Calculated properties

compound  case  theory  remark  result
indium monoantimonide  Cl interstitial defect (Cl(i))  HSE06 hybrid DFT  -  minimum Cl–In interatomic distance in charge state +1 2.51 Å
Na interstitial in a-LaAlO3  q = +1, mean over supercells  DD-PBE0 on r²SCAN geometries  not checked against measurements; a learned potential made the glass  barrier for 10 Å migration out of its deepest site 1.90 eV
reaction cyclo[CH2CH2CH2CH2CH]* → cyclo[CH2CH2CH2CHCH]* + H* on Si-terminated C49-TiSi2(021) (axes a < c < b)  -  rev-vdW-DF2  this method missed its lab check; the barrier may be too low, as DFT didn't follow the whole path  Ea from the adsorbed reactant 1.45 eV
an O vacancy near the interface of amorphous HfO2 on amorphous InGaZnO4  6.7 Å into the amorphous InGaZnO4 from interface 2, total charge +1, reaction: H in the O vacancy → the vacancy + H on a nearby anion  HSE06 + transition-state theory with a kT/h prefactor  one path at one site in one model; not checked against measurements  log10 kf (kf in s⁻¹, ZPE-corrected) at 125 °C -5.7; log10 kf (kf in s⁻¹, ZPE-corrected) at 400 °C 2.1; base-10 logarithm of the reverse rate constant (s⁻¹) including zero-point energy at 125 °C 3.7; base-10 logarithm of the reverse rate constant (s⁻¹) including zero-point energy at 400 °C 7.7
the gas-phase reaction Nb(NEtMe)5 → NbH(NEtMe)4 + MeN=CHMe  -  ωB97M(2)//PBE0-D3(BJ)  not checked against measurements  298 K reaction enthalpy 135.5 kJ mol⁻¹
ZrO2:Ti (6.25 cat%) in the monoclinic P21/c phase  epitaxial constraint: polar phase (111), biaxial strain -2%, orientation of lowest energy for this phase, 1 SQS, Zr30Ti2O64  HSE06 on r²SCAN+rVV10 geometries  not checked against measurements; the monoclinic phase is strongly distorted  computed electronic band gap (counting any defect levels) 5.05 eV
a 6-atom Rh cluster on bare RuAl(110)  unreacted with the surface  r²SCAN+rVV10  this method missed its lab check; a larger cell may hold a lower, longer shape; the slab's magnetism may be an artefact  energy of the heaped or upright form less the flat-lying form 1.23 eV
polar orthorhombic (Pca21) ZrO2 with N on 3.12% of the anion sites and H on 3.12% of the anion sites  stress-free, Zr32O60N2H2 cell, single domain, axis 1 the long one and 3 along the polarization as counted from fluorite  DFT (PBEsol)  not checked against measurements  elastic stiffness constant C44 77 GPa; elastic stiffness constant C55 82 GPa; elastic stiffness constant C66 114 GPa